Simulation summary

Task: estimate the PBEsol+D3 result for the BeHgMgS3 (11-20) surface in P3m1 (7.7 Å film).
Answer: computed Eg 1.94 eV

Task: estimate the GW (G0W0 from PBE) result for the AuClCsRb (11-20) surface in R3m (7.2 Å film) (remark: doubtful).
Answer: computed Eg 5.41 eV

Q: What does HSE03 give for MoSe4Ti in C2/m?
A: The computed Eg is 0.00 eV.

Task: estimate the LDA result for ordered Ag2Si0.5Ge0.5Te3 in Cm (remark: doubtful: it includes the strain energy of another functional's geometry).
Answer: formation energy referenced to the Cmc21 phases of Ag2SiTe3 and Ag2GeTe3 -0.121 meV per atom